Computed values

tetragonal TiAlN2 in No. 141, I_{i} diffusion, I sitting on an N site, N displaced, lowest-diffusivity direction, parallel to [001]; RPBE + harmonic transition-state theory on rescaled r2SCAN geometries and vibrations (remark: not checked against measurements; the small cell strains the interstitial, raising its energy; the small cell strains the saddle, raising its energy; one saddle of the network is mostly a move of host atoms, with an assumed prefactor; a lower path may have been missed; most of the impurity would be trapped at vacancies, so a measured diffusivity would be lower; reaching this path from the most stable site may cost more); log₁₀ D (D in m²/s) at 100 °C -57.9; log₁₀ D (D in m²/s) at 400 °C -35.1; log₁₀ D (D in m²/s) at 800 °C -24.5; apparent activation energy of the diffusion coefficient at 400 °C 3.79 eV; log10 of the diffusion pre-exponential factor D0 (m²/s) at 400 °C -6.7
cubic Ta (tantalum) in No. 229, P_{i} diffusion; RPBE + harmonic transition-state theory on rescaled r2SCAN geometries and vibrations (remark: not checked against measurements; most of the impurity would be trapped at vacancies, so a measured diffusivity would be lower); log₁₀ D (D in m²/s) at 100 °C -18.8; log₁₀ D (D in m²/s) at 400 °C -13.2; log₁₀ D (D in m²/s) at 800 °C -10.5; apparent activation energy of the diffusion coefficient at 400 °C 0.94 eV; log10 of the diffusion pre-exponential factor D0 (m²/s) at 400 °C -6.1
V2AlC in P63/mmc, O migration by the interstitial mechanism, in the slowest direction, along [001]; r2SCAN + harmonic transition-state theory (remark: not checked against measurements; one saddle of the network is mostly a move of host atoms, with an assumed prefactor); log₁₀ D (D in m²/s) at 100 °C -81.1; log₁₀ D (D in m²/s) at 400 °C -47.3; log₁₀ D (D in m²/s) at 800 °C -31.6; apparent activation energy of the diffusion coefficient at 400 °C 5.62 eV; log10 of the diffusion pre-exponential factor D0 (m²/s) at 400 °C -5.2
TiTaN2 in I41/amd, O migration by the interstitial mechanism, on the way O takes a site of N and pushes that atom out, in the slowest direction, within the (001) plane; RPBE + harmonic transition-state theory on rescaled r2SCAN geometries and vibrations (remark: not checked against measurements; the real crystal is probably full of vacancies, unlike this ideal one; one saddle of the network is mostly a move of host atoms, with an assumed prefactor; most of the impurity would be trapped at vacancies, so a measured diffusivity would be lower); log₁₀ D (D in m²/s) at 100 °C -23.0; log₁₀ D (D in m²/s) at 400 °C -15.9; log₁₀ D (D in m²/s) at 800 °C -12.6; apparent activation energy of the diffusion coefficient at 400 °C 1.18 eV; log10 of the diffusion pre-exponential factor D0 (m²/s) at 400 °C -7.1